First-principles data

According to GGA-PBEsol, LiVS3 (space group #8) (remark: doubtful) has a total (electronic + ionic) dielectric constant of 10.2.
At the r²SCAN level, Na2SrGeI6 (space group R3) shows a total (electronic + ionic) dielectric constant of 13.5.